Calculated properties

According to DFT-r2SCAN, hexagonal tungstia (P6/mmm, #191) has a Debye temperature from elastic wave velocities of 582.6 K. Measurements on WO3 (phase not stated) find a Debye temperature of 380 K (1 to 55 K, calorimetric, heat capacity).